ZrGe2 in Cmcm, r2SCAN structure, axes c < a < b by r2SCAN meta-GGA -> ρ₀λ product along a (constant mean free path approximation) 20.8 ×10⁻¹⁶ Ω m², b-axis ρ₀λ figure of merit in the constant-mean-free-path approximation 56.4 ×10⁻¹⁶ Ω m², c-axis ρ₀λ figure of merit in the constant-mean-free-path approximation 18.5 ×10⁻¹⁶ Ω m², product of bulk resistivity and electron mean free path ρ_0λ (constant λ, conductivity averaged over directions) 25.0 ×10⁻¹⁶ Ω m²
non-crystalline InGaZnO4, Ga atom (bonded to 5 O; 3.24 Å from the defect) at an O vacancy (charge 0; the missing O was bonded to 2 Ga and 1 Zn; nearest metals Ga at 2.3 Å, Zn at 2.7 Å, Ga at 3.1 Å, Ga at 3.2 Å and Zn at 3.5 Å) by LAK on r²SCAN geometries (remark: such values missed their lab check; a learned potential made the glass; includes a lasting rearrangement of the glass; the sign means little, as η is near 1) -> NQCC C_Q for Ga-71 11.0 MHz
adsorbate-free Cu(111), Zn atom (in ClZn; bonded to Cl, and to 3 Cu of the surface) of reacted ZnCl2 (split into ClZn (on Cu) and Cl (on Cu)), adsorption density 1.14 nm⁻² by r²SCAN on r²SCAN+rVV10 geometries (remark: other products may be lower) -> net Bader charge of the zinc atom in the ground state 0.59 e, Zn Bader charge (core-hole state, incl. hole charge) 0.84 e, Bader electrons gained by the adsorbate upon core-hole creation (overestimates the charge transfer) 0.77
β-gallium sesquioxide in #12, substitutional tungsten impurity at the gallium site, charge +2, spin 1/2, on the Ga site with 6 O at a mean 2.00 Å, about Cs symmetry, nucleus: Ga with 4 O at 1.82 to 1.91 Å, 3.51 Å from the atom with the most spin, mean of 2 alike by PBEsol on HSE06 geometries -> ⁶⁹Ga quadrupole coupling constant 24.4 MHz, Voronoi spin population of the atom 0.001 electrons
CHNH* → CNH* + H* on Co/Si-terminated CoSi2(110) by RPBE//rev-vdW-DF2 -> energy barrier for the surface reaction from the adsorbed initial state 1.56 eV
hydroxylated monoclinic HfO2(001), with 7.6 bridging OH per nm², band of the O-H stretch of hydrogen-bonded OH bonded to two Hf (the higher in wavenumber of 2 such; one mode per cell) at the reacting site after the step O-H* + SiMe3(NMe2) → O-SiMe3* + HNMe2, 1.1 nm² cell by r²SCAN+rVV10 (remark: the product may have lower forms) -> ⟨d⟩ of the stretching bonds 0.985 angstrom, axial component of the bond's Cartesian interatomic force constant 38.6 eV/Å², H···O H-bond distance 1.88 angstrom
gaseous AsMe3, name: trimethylarsine by PBE0-D3(BJ)//ωB97X-D3(BJ) -> IE_v 8.52 eV, adiabatic ionization energy 7.84 eV
rutile titanium(IV) oxide in #136, substitutional silver impurity at the titanium site, spin magnetic moments of 0 and 1 μB in charge states -1 and -2, respectively, metastable in charge state -2 by HISS (remark: the spin is unsure; depends on the cell's size; this method missed its lab check) -> (-/2-) CTL above the VBM 1.48 eV, (-/2-) CTL below the CBM 2.67 eV
gaseous HfMeCl2⁺, singlet, cation of: dichloro(methyl)hafnium by ωB97X-D3(BJ) -> Hirshfeld charge on Hf 1.10 e, Hirshfeld (stockholder) charge of the coordinated methyl group -0.02 e, charge on each chlorine atom by Hirshfeld partitioning -0.04 e
amorphous In2O3, In atom (bonded to 5 O at 2.09 to 2.27 Å), defect-free, quenched sample 2 by HSE06 on r²SCAN geometries (remark: such values missed their lab check, which had only other elements; a learned potential made the glass) -> ¹¹⁵In NMR quadrupolar coupling parameter C_Q 135 MHz
bare Ni(111), reaction MoO2Cl2 → MoO2Cl* + Cl* (dissociative adsorption), 0.83 nm² cell by RPBE//r²SCAN+rVV10 (remark: not checked against measurements; a more strongly bound state lies off this path) -> ΔE_ads before reaction (negative if bound) 0.06 eV
HF + Si(OH)3(OSiF2(OH)) → SiF3(OH) + Si(OH)4 (in water), 1 M undissociated species in pure water, implicit solvent only by DLPNO-CCSD(T)/CBS//B3LYP-D4 plus ωB97M-V/SMD solvation (remark: checked against only a few measurements; the continuum hydrates HF too weakly) -> reaction free energy at 25 °C -22.6 kJ/mol
BaAuSn3 in #107, r²SCAN geometry by LAK + Boltzmann transport with a constant mean free path (remark: not checked against measurements) -> [ρ(B) − ρ(0)]/ρ(0) (orbital, B ⊥ J, mean of three axes, Bλ = 100 T nm) 1.3 %, [ρ(B) − ρ(0)]/ρ(0) (orbital, B ⊥ J, mean of three axes, Bλ = 1000 T nm) 23 %, longitudinal orbital magnetoresistance Δρ/ρ at Bℓ = 100 T nm, averaged over three axes 0.38 %, longitudinal orbital magnetoresistance Δρ/ρ at Bℓ = 1000 T nm, averaged over three axes 3.8 %
O vacancy decorated with 2 F near the interface of amorphous SiO2 on amorphous InGaZnO4 (model no. 2), distance from interface 1 into the amorphous InGaZnO4: 3.2 Å by HSE06 hybrid DFT (remark: one site in one model; includes a wider rearrangement of the stack; not checked against measurements) -> interstitial-F binding energy (positive if bound) relative to 2 separate F_i 7.0 Å into amorphous InGaZnO4, Fermi energy at the a-InGaZnO4 CBM 2.75 eV
isolated neutral H–Ir diatomic system, lowest state found, E(AB) − E(A) − E(B) by scalar-relativistic CCSD(T) (remark: not checked against measurements; lacks spin-orbit coupling, which matters here) -> V(r = 0.45 Å) 179.8 eV, V(r = 0.5 Å) 130.8 eV, V(r = 0.6 Å) 71.02 eV, V(r = 0.7 Å) 39.23 eV, V(r = 0.8 Å) 21.39 eV, V(r = 0.9 Å) 10.98 eV
surface reaction SiIN(CH3)2(a) → SiN(CH3)2(a) + I(a) on the Si termination of hexagonal MoSi2(10-11) by r²SCAN+rVV10//rev-vdW-DF2 (remark: not checked against measurements; the surface itself rearranges) -> reaction energy relative to isolated adsorbed species, without coadsorbate interactions -0.57 eV